1. TiN (titanium nitride), at 12 GPa: DFT-PBEsol calculated electronic band gap 0.00 eV; vs lab value: TiN (rock-salt (B1), Fm-3m) at ambient pressure: band gap 0 eV (a metal, no gap)
2. ordered AlP$_{0.25}$As$_{0.75}$ (space group #25): PBEsol+D3(BJ) volume 21.7 Å3/atom